[PBE0-D3(BJ) on r2SCAN+rVV10 geometries] amorphous hydrogenated carbon (a-C:H) containing 36 at.% hydrogen (C96H54 model), one CH4 molecule, at the bottleneck of one simulation cell, centered 1.8 Å from the nearest atom of the unperturbed glass, shortest guest–host contact H···H 1.66 Å (remark: not checked against measurements; the glass is a bond-switching model; a lower path may be missing): barrier to permeation (highest point of the easiest path through the glass, relative to the free gas) = 1.70 eV, barrier to diffusion (highest point of the easiest path through the glass, relative to the lowest site) = 1.99 eV
[PBE0-D3(BJ) on r2SCAN+rVV10 geometries] a-SiO2 with OH:Si = 1:6 (Si36O75H6 cell), one Xe atom (remark: not checked against measurements; the glass is a bond-switching model): barrier to permeation (highest point of the easiest path through the glass, relative to the free gas, median over 5 cells) = 1.91 eV, barrier to diffusion (highest point of the easiest path through the glass, relative to the lowest site, median over 5 cells) = 2.36 eV